First-principles data

r²SCAN+rVV10 predicts that the etch step (*Si)(*SiH)2SiH + H2O(g) → (*Si)(*SiH)SiH(OH) + *SiH2 (H2O breaking the Si-Si chain bond) on Si(110) surface with each topmost Si atom bonded to one H atom (1.25 nm² surface cell) (remark: not checked against measurements) has an adsorption energy before reaction (negative if bound) of -0.14 eV and a reaction energy (from the separated reactants to the product) of 0.21 eV.

HSE06-D3(BJ)//r²SCAN+rVV10 with a CCSD(T) cluster correction gives the etch step (*O)2SiF2 + CH3F(g) → (*O)SiF3 + *OCH3 (CH3F breaking the Si-O back bond; once the site has reacted with 1 HF) on amorphous SiO2 with 4.1 OH per nm² (at the Si that starts bonded to F at 1.57, F at 1.58, O at 1.60 and O at 1.61 Å, whose 1.61 Å bond breaks, 1.45 nm² cell) (remark: not checked against measurements; one patch of a glass that a learned potential made; one site of one small amorphous model; the surface is metastable, as it has a lower form) an adsorption energy before reaction (negative if bound) of -0.36 eV and a reaction energy (from the separated reactants to the product) of -0.45 eV.